Simulation summary

GaLaTe2 in #26 was studied in r2SCAN+rVV10, where its volumetric mass density equals 6.20 g/cm3, its energy above the lowest-energy combination of other phases equals 55 meV per atom, its atomisation energy per atom equals 4.29 eV per atom and its N(E_F) equals 0.10 per eV per atom.
a (12-31)-oriented Rh12Sr2Si7 surface in #174 was studied in r2SCAN, where its γ_surf equals 1.68 J/m^2.
Within r2SCAN, open-framework Si (Si24) is found to have a computed band-gap energy of 0.70 eV. When Si (Cmcm) is measured, the band gap is 1.3 eV (Si24, orthorhombic, direct, approximate value).
Within r2SCAN, a (110)-oriented ordered ScMg0.75Zn0.25 surface in #123 is found to have a γ_surf of 1.21 J/m^2.
Within r2SCAN, the (001) surface of CuPdF4 in P21/c is found to have an ionization energy of 6.87 eV.
Within AMSET (on r2SCAN's bands), Ca5PN5 in Pbcm is found to have a photodiode electron mobility μ_n of 29.9 cm²/(V s) and a μ_p in the photodiode of 2.0 cm²/(V s).
Within r2SCAN, Reuss's bound at 300 K, Ta2Zn3O8 in #15 is found to have a r2SCAN Reuss-averaged bulk modulus at 300 K of 128.3 GPa.
LuAlB2O6 in #148 was studied in HSE06, where its computed direct band gap equals 7.89 eV, its computed band gap with SOC equals 7.76 eV, its volumetric mass density equals 5.58 g/cm3 and its energy above the lowest-energy combination of other phases equals 16 meV per atom.